aqueous conversion of [Cu(C4H5O6)(H2O)5]⁺ (octahedral, doublet, ligand bound by 1 carboxyl O, protonated at alcohol O ×2 and carboxyl O) to [Cu(C4H5O6)(H2O)3]⁺ (octahedral, doublet, ligand bound by 2 alcohol OH and 1 carboxyl O, protonated at carboxyl O and coordinated alcohol O ×2), balanced by liquid water; ligand, in any protonation state: L-tartrate / PBE0-D3(BJ)/SMD//B3LYP-D4 with no outer waters (remark: not checked against measurements) / standard Gibbs free energy change at 25 °C 6.8 kJ mol⁻¹
aqueous conversion of [Zn(C2H4NO2)(H2O)4]⁺ (octahedral, singlet, ligand bound by 1 O on N and 1 carbonyl O, protonated at amide N) to [Zn(C2H4NO2)(H2O)3]⁺ (trigonal bipyramidal, singlet, ligand bound by 1 O on N and 1 carbonyl O, protonated at amide N), balanced by liquid water; ligand, in any protonation state: acetohydroxamate / LC-ωPBE-D3(BJ)/SMD//B3LYP-D4 with no outer waters (remark: not checked against measurements) / standard Gibbs free energy change at 25 °C -1.2 kJ mol⁻¹
aqueous conversion of [Fe(NH3)5(H2O)]²⁺ (octahedral, quintet) to [Fe(NH3)5]²⁺ (trigonal bipyramidal, quintet), balanced by liquid water / LC-ωPBE-D3(BJ)/SMD//B3LYP-D4 with no outer waters (remark: not checked against measurements) / standard Gibbs free energy change at 25 °C 0.6 kJ mol⁻¹
aqueous conversion of [MoO2(C6H6O7)(OH)]⁻ (distorted octahedral, singlet, ligand bound by 1 alcohol O and 2 carboxyl O, protonated at carboxyl O ×2) to [MoO2(C6H6O7)(OH)(H2O)]⁻ (octahedral, singlet, ligand bound by 1 alcohol O and 1 carboxyl O, protonated at carboxyl O ×2), balanced by liquid water; ligand, in any protonation state: citrate / PBE0-D3(BJ)/SMD//B3LYP-D4 with no outer waters (remark: not checked against measurements) / standard Gibbs free energy change at 25 °C 10.9 kJ mol⁻¹
the aqueous conversion of [Ti(SO4)2(H2O)4] (pentagonal bipyramidal, singlet, ligand bound by 3 sulfuryl O) to [Ti(SO4)2(H2O)4] (octahedral, singlet, ligand bound by 2 sulfuryl O), ligand, in any protonation state: sulfate / r²SCAN-D4/SMD//B3LYP-D4 with no outer waters (remark: not checked against measurements) / standard Gibbs free energy change at 25 °C -1.9 kJ mol⁻¹
the aqueous conversion of [YF(H2O)7]²⁺ (dodecahedral, singlet) to [YF(H2O)6]²⁺ (pentagonal bipyramidal, singlet), balanced by liquid water / PBE0-D3(BJ)/SMD//B3LYP-D4 with no outer waters (remark: not checked against measurements) / standard Gibbs free energy change at 25 °C 9.6 kJ mol⁻¹
aqueous conversion of [MoCl(OH)5]²⁻ (octahedral, triplet) to [MoOCl(OH)3]²⁻ (trigonal bipyramidal, triplet), balanced by liquid water / PBE0-D3(BJ)/SMD//B3LYP-D4 with no outer waters (remark: not checked against measurements) / standard Gibbs free energy change at 25 °C 12.5 kJ mol⁻¹
aqueous conversion of [Co(C2H3O2)2(H2O)4] (octahedral, quartet, ligand bound by 2 carboxyl O) to [Co(C2H3O2)2(H2O)3] (octahedral, quartet, ligand bound by 3 carboxyl O), balanced by liquid water; ligand, in any protonation state: acetate / ωB97M-V/SMD//B3LYP-D4 with 12 explicit outer waters and a learned potential's vibrations (remark: not checked against measurements; unsure by about 10 kJ/mol) / standard Gibbs free energy change at 25 °C 5.0 kJ mol⁻¹
aqueous conversion of [Zn(C3H4N2)(H2O)5]²⁺ (octahedral, singlet, ligand bound by 1 ring N, protonated at ring N) to [Zn(C3H4N2)(H2O)4]²⁺ (trigonal bipyramidal, singlet, ligand bound by 1 ring N, protonated at ring N), balanced by liquid water; ligand, in any protonation state: imidazole / PBE0-D3(BJ)/SMD//B3LYP-D4 with no outer waters (remark: not checked against measurements) / standard Gibbs free energy change at 25 °C -2.7 kJ mol⁻¹
aqueous conversion of [Ru(C7H3NO4)(H2O)3]⁺ (distorted octahedral, doublet, ligand bound by 2 carboxyl O and 1 ring N) to [Ru(C7H3NO4)(H2O)4]⁺ (octahedral, doublet, ligand bound by 1 carboxyl O and 1 ring N), balanced by liquid water; ligand, in any protonation state: dipicolinate / LC-ωPBE-D3(BJ)/SMD//B3LYP-D4 with no outer waters (remark: not checked against measurements) / standard Gibbs free energy change at 25 °C 30.0 kJ mol⁻¹
aqueous conversion of [Ta(C6H6O7)(OH)3(H2O)] (distorted octahedral, singlet, ligand bound by 1 alcohol O and 1 carboxyl O, protonated at carboxyl O ×2) to [Ta(C6H5O7)(OH)2(H2O)] (octahedral, singlet, ligand bound by 1 alcohol O and 2 carboxyl O, protonated at carboxyl O), balanced by liquid water; ligand, in any protonation state: citrate / ωB97M-V/SMD//B3LYP-D4 with no outer waters (remark: not checked against measurements) / standard Gibbs free energy change at 25 °C 15.1 kJ mol⁻¹
aqueous conversion of [Fe(H3SiO4)(H2O)5]⁺ (octahedral, quintet, ligand bound by 1 O, protonated at O ×3) to [Fe(H3SiO4)(H2O)4]⁺ (trigonal bipyramidal, quintet, ligand bound by 1 O, protonated at O ×3), balanced by liquid water; ligand, in any protonation state: silicate / PBE0-D3(BJ)/SMD//B3LYP-D4 with no outer waters (remark: not checked against measurements) / standard Gibbs free energy change at 25 °C 0.8 kJ mol⁻¹